{"compound": "sodium aluminum selenide (NaAlSe2)", "space_group": "C2/c, No. 15", "system": "+1.6% biaxial strain in the (001) plane", "method": "PBEsol", "remark": "without LO-TO splitting", "highest Γ-point phonon frequency [cm^-1]": 412}
{"compound": "Au2Pd2SnSb", "space_group": "I4mm", "method": "SevenNet-l3i5 (machine-learned potential)", "remark": "without LO-TO splitting", "highest Γ-point phonon frequency [cm^-1]": 147}
{"compound": "scandium zirconium vanadium phosphide (ScZrV2P2)", "space_group": "I4mm, No. 107", "method": "HSE06", "remark": "without LO-TO splitting", "highest Γ-point phonon frequency [cm^-1]": 385}
{"compound": "cadmium zinc indium oxide (CdZnIn4O8)", "space_group": "R3m, No. 160", "system": "+0.8% biaxial strain in the (0001) plane", "method": "r²SCAN", "remark": "without LO-TO splitting", "highest Γ-point phonon frequency [cm^-1]": 625}